r²SCAN on HSE06 geometries run on monoclinic HfO2 (P21/c, monoclinic), Hf-site Nb adjacent to a H interstitial, charge -1, spin 1/2, about C1 symmetry, nucleus: Nb with 1 H at 1.76 Å and 7 O at 2.08 to 2.32 Å, part of the defect and with the most spin finished: net unpaired spin inside the atomic Voronoi polyhedron = 0.769 electrons
r²SCAN on HSE06 geometries run on 3C-SiC (F-43m, cubic), Si-site Cr, 3C polytype, charge 0, spin 1, about Td symmetry, nucleus: Si with 4 C at 1.89 Å, 4.36 Å from the atom with the most spin, mean of 6 alike finished: net unpaired spin inside the atomic Voronoi polyhedron = 0.000 electrons